Simulation summary

According to phonons alone in r2SCAN, at 300 K, Nb2TcOs [Fm-3m] has a mean free path of electrons at 300 K in r2SCAN of 3.7 nm.
At the r2SCAN meta-GGA level, rhombohedral Ta7Sr4Na5O24 [R3] shows a density of 6.91 g/cm³, an energy above competing phases of 17 meV/atom and a cohesive energy of 6.45 eV/atom.
At the r2SCAN meta-GGA level, Ba2NbMoO6 [Fm-3m] shows a formation energy of -2.93 eV/atom.
Measurements on WO2Cl2 (phase not stated) find a density of 4.67 g/cm³. At the r2SCAN+D4 level, orthorhombic WO2Cl2 [Pmc21] shows a density of 4.01 g/cm³ and an energy above competing phases of -9 meV/atom.
According to DFT (PBE), Sr3Ag2Te2 [R-3m] has a density of 5.18 g/cm³, an energy above competing phases of 47 meV/atom, a cohesive energy of 3.19 eV/atom and a states at Fermi level of 0.26 per eV per atom.
At the DFT (PBEsol) level, rhombohedral Li5H [R-3m] shows a logarithmic mean energy of the phonons that couple of 20.4 meV, a London penetration depth without defects of 46 nm, a coherence length without defects of 210 nm, a spread of the superconducting gap over the Fermi surface of 110 % and a product of λ and the phonons' mean square energy of 819 meV².
According to DFT (PBE), rhombohedral In2SeS [R-3m] has a formation energy of -0.42 eV/atom.
According to r2SCAN meta-GGA, YbPtSn [P-62m] has a volume of 21.5 Å³/atom.